Calculated properties

| Compound | Symmetry | Case | Theory | Remark | Work function [eV] |
|---|---|---|---|---|---|
| Mg₈Au₃Sn₂ | #65 | (010) slab, d_slab = 13.7 Å | optB88-vdW | - | 4.45 |
| TiNiAl₂ | #156 | (112̄0) slab, d_slab = 8.4 Å | GGA-PBEsol | - | 3.60 |
| FePd₂O₆ | - | neutral Fe-site vacancy in a sheet, supercell size: 36 atoms | LDA | - | 7.68 |
| W₄Pt₅Cu | #123 | (101) slab, d_slab = 10.8 Å | r²SCAN+SOC | - | 4.81 |
| BaPdSn | #198 | (001) slab, d_slab = 3.5 Å | GGA-PBEsol | - | 3.52 |
| Sn₄SbP₂ | #166 | (112̄0) slab, d_slab = 10.2 Å | HSE | - | 4.30 |
| ScVFe₂ | #123 | (110) slab, d_slab = 10.3 Å | LDA | - | 4.22 |
| Ta₂Ge | #140 | (101) slab, d_slab = 6.0 Å | GGA-PBEsol | - | 4.02 |
| Au₃In₂Bi₂ | #12 | (110) slab, d_slab = 12.2 Å | r²SCAN | doubtful: the cells may differ in a second way, such as a distortion that only some of them made, so their differences needn't come from the stated change | 4.15 |
| ScHfAu4 | C2/m | (010) surface, 3.5 Å film | r²SCAN | - | 4.24 |
| tin ditelluride (SnTe₂) | #164 | (101̄1) slab, d_slab = 9.3 Å | optPBE-vdW | - | 4.98 |
| NiCu₃ | - | thin film exposing the (001) face, thickness ≈ 13 Å, indexed as {10-10} in the underlying hexagonal cell | GGA-PBEsol | - | 4.91 |
| AgGeSeS2 | C2/m | sheet, 1 layer | rVV10 | - | 5.70 |
| NbIr₂Cu | - | thin film exposing the (100) face, t_film ≈ 8 Å, surface ∥ parent {110}_tet, Pd replacing the outermost Cu | TM | - | 4.82 |
| LaZn₂GaGe | #44 | (010) slab, d_slab = 8.6 Å | HSE | - | 3.95 |
| YCo₂Si₂ | #139 | (100) slab, d_slab = 3.8 Å | MS-B86bl | - | 4.04 |